Computed values

Q: What does PBEsol give for La3Zn2In4 in C2/m?
A: The lattice constant a is 11.34 Å, the lattice constant b is 4.782 Å, the lattice constant c is 9.127 Å, the density is 7.210 g/cm³, the mean distance to the nearest neighbour is 2.881 Å and the β of the conventional cell is 110.5 °.

Task: estimate the rVV10 result for C20H12N4NiS8 in P-1.
Answer: lattice constant a 5.792 Å, lattice constant b 7.689 Å, lattice constant c 13.22 Å, density 1.849 g/cm³, mean distance to the nearest neighbour 1.310 Å and shortest distance from C to its first shell of neighbours 1.093 Å

Task: estimate the r2SCAN result for ZrAl3-type Pd3In in I4/mmm (ε_biax = -1% in the (110) plane).
Answer: lattice constant a 4.093 Å, lattice constant c 15.21 Å, density 11.32 g/cm³, mean distance to the nearest neighbour 2.789 Å, shortest distance from In to its first shell of neighbours 2.792 Å and longest distance from In to its first shell of neighbours 2.926 Å

Task: estimate the r2SCAN result for Ag5Cu3 in Amm2 (+0.8% uniaxial deformation along [010]).
Answer: lattice constant a 2.867 Å, lattice constant b 5.819 Å, lattice constant c 14.57 Å, density 9.974 g/cm³, mean distance to the nearest neighbour 2.625 Å and shortest distance from Ag to its first shell of neighbours 2.643 Å